Computed values

monoclinic HfO2 in P21/c, Ca on Hf's site next to a vacancy of O, on the O site with 3 Hf neighbours at a mean 2.08 Å, net spin 1 μB at charge -1 and 0 μB at charge -2, in a metastable form at charge -2
functional: r2SCAN
configuration-coordinate difference ΔQ between the q = -1 and q = -2 equilibrium geometries: 2.56 amu^½ Å
max. atomic displacement, -1/-2: 0.13 Å